crystal & symmetry & method & calculated band gap [eV] \\
\hline
BaMg$_{3}$GeN$_{4}$ & Cm, No. 8 & DFT-HSE06 & 2.7 \\